Simulation summary

Formula & Case & Theory & Remark & Result \\
\hline
reaction Ir(EtCp)(cod)* → Ir(cod)* + (EtCp)* on Ir(111) precovered with 3.7 NH per nm² & 1.61 nm² cell, cod: 1,5-cyclooctadiene & optB88-vdW//rev-vdW-DF2 & the same calculation in rev-vdW-DF2 missed its lab check on clean surfaces' barriers; the search may have missed a lower arrangement of the layer; the saddle is mainly another motion than the bond's breaking & activation barrier from the adsorbed reactant 1.39 eV \\
the reaction Mo(NH)(OH)* → Mo(OH)* + NH* on Mo/N-terminated β-Mo2N(001) & - & rev-vdW-DF2 & this method missed its lab check & activation barrier from the adsorbed reactant 1.47 eV \\
the reaction Nb(CH3)2Cl2* → Nb(CH3)2Cl* + Cl* on Si-terminated NbSi2(10-12) & - & RPBE//rev-vdW-DF2 & the surface itself rearranges; the barrier may be far too high, as the path may not begin at the reactant's lowest pose & activation barrier from the adsorbed reactant 0.64 eV \\
the reaction CH3Cl* → CH3* + Cl* on Si-terminated TiSi(210) (axes b < c < a) & - & RPBE//rev-vdW-DF2 & - & activation barrier from the adsorbed reactant 1.10 eV; energy of the transition state relative to the gas-phase reactant 0.95 eV \\
CH$_{3}$C(O)$_{2}$CHC(CH$_{3}$)O(ads) → CH$_{3}$C(CH)O(ads) + CH$_{3}$C(O)O(ads) on Rh(111) & - & optB88-vdW//rev-vdW-DF2 & the same calculation in rev-vdW-DF2 missed its lab check & activation barrier from the adsorbed reactant 0.16 eV \\
Cl scission step SiClOC(CH$_{3}$)(CHC(CH$_{3}$)(O))* → SiOC(CH$_{3}$)(CHC(CH$_{3}$)(O))* + Cl* on the Ni/Si termination of NiSi(111) & - & optB88-vdW//rev-vdW-DF2 & the same calculation in rev-vdW-DF2 missed its lab check & activation barrier from the adsorbed reactant 0.78 eV \\
conversion of Ta(CH$_{3}$O)(NH$_{3}$)* to Ta(CH$_{3}$OH)(NH$_{2}$)* on N-terminated ε-TaN(10$\bar{1}$1) & - & r2SCAN+rVV10//rev-vdW-DF2 & the same calculation in rev-vdW-DF2 missed its lab check & activation barrier from the adsorbed reactant 1.17 eV \\
the reaction SiH3N(CH3)2* → N(CH3)2* + SiH3* on Ru/Si-terminated CsCl-type RuSi(110) & - & RPBE//rev-vdW-DF2 & the saddle has no imaginary mode on a rigid slab; it probably has a faster way to split & activation barrier from the adsorbed reactant 1.11 eV; energy of the transition state relative to the gas-phase reactant 0.23 eV \\
the reaction AlH(N(CH3)2)* → AlH* + N(CH3)2* on Al/Co-terminated CoAl(110) & - & RPBE//rev-vdW-DF2 & - & activation barrier from the adsorbed reactant 1.71 eV \\
decomposition of surface-bound MoHI$_{3}$ to surface-bound MoI$_{3}$ and hydrogen adatom on Mo(110) & - & optB88-vdW//rev-vdW-DF2 & the same calculation in rev-vdW-DF2 missed its lab check & activation barrier from the adsorbed reactant 0.34 eV \\
H transfer from adsorbed CH$_{2}$ to the Si/Ti-terminated C54-TiSi$_{2}$(131) surface (unit cell with a < b < c) to give CH* and H* & - & optB88-vdW//rev-vdW-DF2 & the same calculation in rev-vdW-DF2 missed its lab check & activation barrier from the adsorbed reactant 0.83 eV \\
reaction WH(Cp)* → W(Cp)* + H* on W(110) & - & RPBE//rev-vdW-DF2 & - & activation barrier from the adsorbed reactant 0.42 eV \\
reaction Al(iPr-amd)Cl* → AlCl* + iPr-amd* on Al/Ni-terminated NiAl(110) & iPr-amd: N,N'-diisopropylacetamidinate & rev-vdW-DF2 & this method missed its lab check; the saddle has no imaginary mode on a rigid slab; DFT didn't follow the whole path & activation barrier from the adsorbed reactant 1.00 eV \\
decomposition of surface-bound NH$_{2}$ to surface-bound NH and hydrogen adatom on Co(0001) & - & rev-vdW-DF2 & this method missed its lab check & activation barrier from the adsorbed reactant 0.68 eV \\
elementary step SiH$_{3}$OH* + * → SiH$_{2}$OH* + H* on tetragonal WSi$_{2}$(112) with Si termination & - & optB88-vdW//rev-vdW-DF2 & the same calculation in rev-vdW-DF2 missed its lab check & activation barrier from the adsorbed reactant 0.42 eV; energy of the transition state relative to the gas-phase reactant -0.19 eV \\
the reaction AlCl2* → AlCl* + Cl* on Al-terminated Al3Ta(110) & - & r2SCAN+rVV10//rev-vdW-DF2 & the same calculation in rev-vdW-DF2 missed its lab check; the top lies below the separated reactants or products & activation barrier from the adsorbed reactant 0.56 eV \\